formula  space group  system  functional  remark  Eb (positive if bound) [eV]
Mo  #229  interstitial O paired with Mg substituting for Mo, 108-site supercell, 1.84 Å apart, sharing 4 host neighbours, O beside 5 Mo  r²SCAN  not checked against measurements; the interaction reaches far, so further shells and periodic images may matter  1.295
Cu  Fm-3m  Mn-Ru pair (Mn on Cu's site and Ru on Cu's site), 108-site supercell, 3.57 Å apart, on lattice sites 3.57 Å apart, sharing 4 host neighbours  PBEsol on rescaled r2SCAN geometries  the same calculation in r2SCAN missed its lab check on indium's pairs in Cu and Ag  0.043